TiV₂Ru (No. 216) / r2SCAN+SOC / formation energy: -0.31 eV per atom
Rb₃KThSe₄ (No. 1) / HSE06 hybrid DFT / formation energy: -1.50 eV per atom
Sr₂AgAl (No. 11) / PET-OMat-S (machine-learned potential) (remark: doubtful: it relaxed to a cell whose proportions differ from the given one's by over 8%) / formation energy: -0.23 eV per atom
Cd₃In₂O₆ (No. 160) / MACE-MPA-0 (machine-learned potential) / formation energy: -1.38 eV per atom
ordered Ga₀.₅Al₀.₂₅In₀.₂₅As₀.₅Sb₀.₅ (No. 12) / PET-OMAD-S (machine-learned potential) / formation energy: -0.03 eV per atom
Cu₂SnP₂ (No. 164) / r2SCAN meta-GGA / formation energy: -0.01 eV per atom
Sc₃Te₂S₂ (No. 12) / r2SCAN+SOC (remark: doubtful: it includes the strain energy of another functional's geometry) / formation energy: -1.82 eV per atom
Rh₂Co₃Ni (No. 156) / r2SCAN meta-GGA (remark: doubtful: it includes the strain energy of another functional's geometry) / formation energy: 0.05 eV per atom
ordered In₀.₂Al₀.₈As₀.₂Sb₀.₄P₀.₄ (No. 44) / PET-OMat-S (machine-learned potential) / formation energy: -0.31 eV per atom
Ag₃Cu (No. 187) / PET-OMAD-S (machine-learned potential) / formation energy: 0.08 eV per atom
MgSe₂ (No. 12) / DFT-LDA (remark: doubtful: it includes the strain energy of another functional's geometry) / formation energy: -0.74 eV per atom
Ta₂Ir₂Au (No. 127) / optB86b-vdW (remark: doubtful: it includes the strain energy of another functional's geometry) / formation energy: -0.41 eV per atom